CaRhSn2 (Cmcm), neutral Sn vacancy, Sn-rich by r2SCAN meta-GGA => formation energy without structural relaxation 1.99 eV, total moment difference (final − initial) 0.0 Bohr magnetons
CaMgZnF6 (P-31c), neutral Mg vacancy, Mg-rich by r2SCAN meta-GGA => formation energy without structural relaxation 13.69 eV, total moment difference (final − initial) 2 Bohr magnetons